| formula | symmetry | functional | volume [Å³/atom] |
|---|---|---|---|
| triclinic Pt4Te3I4 | No. 2 | HSE06+D3 | 28.5 |
| hexagonal GaNiV | No. 194 | r2SCAN | 12.8 |